K3GaP2O8 (C2/m); MACE-MPA-0 (machine-learned potential); energy of formation: -2.33 eV/atom